HISS run on Y2HfO3 [I4/mmm] finished: density of electronic states g(E) within roughly 0.2 eV on either side of the Fermi level = 0.207 states/eV per atom
GGA-PBEsol run on MgWRh2 [P4/mmm] finished: density of electronic states g(E) within roughly 0.2 eV on either side of the Fermi level = 0.600 states/eV per atom, mean Fermi speed = 5.640 10⁵ m/s, VRH shear modulus G = 101.3 GPa, E_VRH = 255.9 GPa, elastic stiffness c11 = 373.8 GPa, elastic stiffness c12 = 86.04 GPa